GGA-PBEsol run on NiAs-type PtSn (P63/mmc) finished: ΘD (elastic) = 235.8 K
PET-OMat-S (machine-learned potential) run on Ta3Nb3W4Mo4 (Amm2), Amm2 order with 67% unlike pairs finished: ΘD (elastic) = 310.1 K
GGA-PBEsol run on MgPb2SnS4 (C2/m) finished: ΘD (elastic) = 263.0 K
r²SCAN run on Cu2GeSeS2 (Cc) finished: ΘD (elastic) = 327.7 K